DFT results

compound  symmetry  functional  work function [eV]
Nb₂TaB₆(30-32) surface  P6/mmm  r²SCAN  4.28
WTeSe(100) surface  C2/m  r2SCAN+rVV10  4.76